DFT results

Within r2SCAN, Cd4Se3S in I-42m is found to have a formation energy of -0.77 eV per atom.
orthorhombic Li2NaPO4 in Pmn21, #31 was studied in r2SCAN, where its maximum thickness-extensional electromechanical coupling k_t² equals 5.5 %, its maximum longitudinal piezoelectric coefficient d_33 equals 7.2 pC/N, its maximum longitudinal piezoelectric stress coefficient equals 0.63 C m⁻², its maximum e31,f equals 0.67 C m⁻², its maximum longitudinal piezoelectric voltage coefficient equals 122.9 mV m/N and its (e31,f²/ε)_max equals 8.1 GPa.
Within r2SCAN, without spin-orbit coupling, over all directions, pyrochlore Sn2Lu2O7 is found to have a conduction-band effective mass of 0.34 m₀.
B3O3F3 in R-3c was studied in r2SCAN+rVV10, where its volumetric mass density equals 2.06 g/cm3, its formation energy with respect to competing phases equals 66 meV/atom and its E_coh equals 6.03 eV per atom.
monoclinic V2SnBaO7 in Pc, #7 was studied in r2SCAN+rVV10, where its dn_avg/dP equals 25.32 10⁻³ per GPa, its maximum stress-optic coefficient equals 18.96 per TPa, its highest AO figure of merit for longitudinal acoustic waves equals 30.60 10⁻¹⁵ s³/kg and its highest value of the Brillouin figure n⁷p²/(ρv) equals 867 10⁻⁹ m² s/kg.
tetragonal WV2Sr3O9 in P4/mmm, #123 was studied in r2SCAN, where its volumetric mass density equals 6.44 g/cm3, its formation energy with respect to competing phases equals 26 meV/atom, its E_coh equals 6.15 eV per atom and its DOS at the Fermi level equals 0.32 per eV per atom.
monoclinic SnZnCs2S4 in C2/c, #15 was studied in r2SCAN+rVV10, where its volume per atom equals 29.7 Å³/atom.
tetragonal In4CaTe3 in I4/mcm, #140 was studied in HSE06, where its formation energy equals -0.59 eV per atom.
trigonal Fe3CsTe3 in P-3, #147 was studied in r2SCAN+rVV10, where its volumetric mass density equals 5.85 g/cm3, its formation energy with respect to competing phases equals 71 meV/atom and its E_coh equals 3.67 eV per atom.
Within r2SCAN, monoclinic Ti3Po2O10 in C2/c, #15 is found to have a magnetization M of 0.00 μ_B/atom.
Within r2SCAN, a (211) slab of cubic Ti2In2O7 in Fd-3m, #227 (remark: perhaps lowered by a distortion) is found to have a surface formation energy of 1.07 J/m².
orthorhombic Rh2W in Immm, #71 was studied in r2SCAN, where its magnetization M equals 0.00 μ_B/atom.
orthorhombic Ru2Ba7O12 in P21212, #18 was studied in r2SCAN, where its volume per atom equals 17.5 Å³/atom.
orthorhombic PtNiCo2 in Cmcm, #63 was studied in r2SCAN, where its bulk modulus B equals 227 GPa.
Within r2SCAN, cubic TaZr3C4 in Pm-3m, #221 is found to have a bulk modulus B of 257 GPa.
Within HSE06, SiO(SeO3) in C2/m is found to have a computed minimum direct band gap of 5.78 eV.